First-principles data

At the optB88-vdW level, CsRbN3I (P4212) shows an enthalpy of formation of -0.81 eV atom⁻¹.

At the SCAN+rVV10 level, SiGe8C (R3m) shows a mean atomic volume of 20.1 Å³ per atom.

At the DFT-HSE06 level, In3Sc2Os (P4/mmm) (remark: without LO-TO splitting) shows a top zone-centre optical mode of 308 1/cm.

According to TM, YNiCuSi2 (I-4m2) has a mean atomic volume of 14.9 Å³ per atom.